Simulation summary

[r2SCAN+rVV10] wurtzite ZnO with Al on 8.33% of the cation sites and compensating vacancies on 4.17% of the cation sites, stress-free, one quasi-random Zn42Al4O48 cell, lowest unconstrained path found for polarization reversal in 48 formula units: volume per cation site at the transition state = 23.40 Å³, saddle-point c/a ratio = 1.590, computed electronic band gap (at the transition state) = 1.25 eV
[RPBE on rescaled r2SCAN geometries] cubic copper (Fm-3m, cubic), freestanding (111) thin film (t = 1.24 nm), thickness: 6 atomic layers, top-side adsorbate: ordered Cl at 9 atoms/nm², temperature: 300 K, transport direction: [1-21] (remark: not checked against measurements; the adsorbed atoms are so close that they probably repel and overlap): ballistic conductance per unit width at E − E_F = -0.2 eV = 16.9 G₀/nm, ballistic conductance per unit width at E − E_F = -0.1 eV = 17.2 G₀/nm, ballistic conductance per unit width at E − E_F = +0.1 eV = 16.2 G₀/nm, ballistic conductance per unit width at E − E_F = +0.2 eV = 16.9 G₀/nm